Formula  Case  Theory  Remark  Hirshfeld charge of the reacting Si in the TS [e]
amorphous Si$_2$N$_2$O terminated with 1.7 NH$_2$, 3.4 OH and 3.4 NH groups per nm²  etch step (*N)(*O)2SiF + HF(g) + HF(g) → (*N)(*O)SiF2 + *OH + HF(g) (HF breaking the Si-O back bond, with a second HF as the proton's relay), at the Si that starts bonded to F at 1.59, O at 1.62, O at 1.62 and N at 1.70 Å, whose 1.62 Å bond breaks, 1.18 nm² cell  r²SCAN+rVV10  one patch of a glass that a learned potential made; one site of one small amorphous model; the surface is metastable, as it has a lower form  0.56